Computed values

A slab model of the (001) surface of MoNiB₂ (thickness ≈ 13 Å, indices referred to the ordered cell, Pt substituted for the outermost Ni) was studied in HSE12, where its density of states within about 0.2 eV of the Fermi level equals 0.212 states/eV per atom.